compound & symmetry & system & functional & result \\
\hline
ScGdO2 & #166 & - & DFT-PBEsol & density 5.730 g/cm³; mean distance to the nearest neighbour 2.072 Å; lattice constant a 3.598 Å; lattice constant c 18.16 Å; mean distance from the Gd site to its 6 nearest neighbours 2.322 Å \\
In2Al2N3P & Cm & +1% uniaxial strain along [001] & DFT (r2SCAN) & longest distance from P to its first shell of neighbours 2.412 Å; mean transverse strain -0.281 % \\